Calculated properties

With r2SCAN ΔSCF on r2SCAN+rVV10 geometries, we obtain for an N atom (bonded to 2 H and C, and to Si of the surface; donating an H bond to Cl) of intact adsorbed BuNH2 on 2×1-reconstructed Si(100) slab with both atoms of every dimer singly Cl-terminated (surface coverage 0.85 nm⁻²) a BE(N 1s) relative to E_vac of the surface prior to adsorption (single-line experimental calibration) of 406.21 eV.

Calculations on Al2O3 (R-3c) (corundum-type structure, in shear on (11-20) along [1-100], other stresses relaxed) with DFT-r2SCAN (remark: past the first instability in r2SCAN) yield a minimum eigenvalue of the acoustic tensor at 17.5% shear strain of -5.9 GPa.

With r2SCAN molecular dynamics, we obtain for the recoil ejection of F from the surface of F-modified W(110) (1.2 F nm⁻² added to the bare surface) (outermost F atom with 2 F-W bonds to the surface, 5.294 eV recoil along the outward surface normal, 0.85 nm² cell, 0 K, single trajectory) (remark: the fragment may still share charge with the slab where its flight was stopped) a potential energy gain after 7.59 fs of 0.99 eV, a potential energy gain after 16.44 fs of 2.38 eV, a potential energy gain after 25.37 fs of 3.27 eV, a potential energy gain after 38.54 fs of 3.96 eV and a potential energy gain after 54.14 fs of 4.19 eV.

Calculations on the reactant complex of the gas-phase reaction WCl5 + C6H5OH → W(OC6H5)Cl4 + HCl (doublet; second reactant: a molecular model of a phenolic hydroxyl; surface modeled: an oxidised carbon mask, or a resist) with ωB97X-D3(BJ) yield a H–Cl distance (bond formed in the reaction) of 2.59 Å and a MBO(H–Cl) for the bond formed during the reaction of 0.00.